According to r2SCAN meta-GGA, CrPt2 (space group No. 71) (using the NbPt2 cell parameters) has a net magnetization of 1.00 μB/atom. According to r2SCAN meta-GGA, V2Fe3Sn3 (space group No. 47) (using the Mn2Fe3Sn3 cell parameters) has a net magnetization of 0.96 μB/atom. At the rVV10+U level, Ca2GdIn9 (space group I4/mmm) shows a net magnetization of 0.60 μB/atom. According to r2SCAN meta-GGA, L21 ZrCo2Ga (biaxial ε∥ = +2%, (001) plane) has a net magnetization of 0.26 μB/atom. At the DFT-LDA level, ReRuFeAl (space group No. 216) shows a net magnetization of 0.38 μB/atom. At the TM level, V2InO6 (space group C2/m) shows a net magnetization of 0.11 μB/atom. At the optB88-vdW level, FePt3 (space group No. 166) shows a net magnetization of 0.89 μB/atom. In the lab, FePt3 (disordered, Fm-3m) shows a saturation moment per atom of 1 μB (disordered by plastic deformation, 24.9 at.% Fe). According to HSE06 hybrid DFT, Li2FeGeSe4 (space group No. 31) has a net magnetization of 0.50 μB/atom. According to DFT-LDA, MnHg3Se4 (space group No. 215) has a net magnetization of 0.61 μB/atom. At the vdW-DF-C09 level, Sr2CuFeO3Se (space group No. 129) shows a net magnetization of 0.54 μB/atom. At the vdW-DF-C09 level, CaMoF6 (space group Fm-3m) shows a net magnetization of 0.25 μB/atom. According to DFT (PBEsol), Mn2Pd4InBi (space group R-3m) has a net magnetization of 1.08 μB/atom. At the WC level, MnAl (space group No. 123) (uniaxially strained by +3% along [110], zero transverse strain) shows a net magnetization of 1.13 μB/atom. According to HSE06 hybrid DFT, CsNpAgS3 (space group No. 63) (biaxial ε∥ = +2.4%, (001) plane) has a net magnetization of 0.50 μB/atom. At the optB88-vdW level, ZrVSi2O7 (space group No. 5) (FM spin arrangement) shows a net magnetization of 0.27 μB/atom. At the r2SCAN meta-GGA level, Fe2AlGe (space group P4/mmm) (P4/mmm order with 67% unlike pairs) shows a net magnetization of 0.07 μB/atom.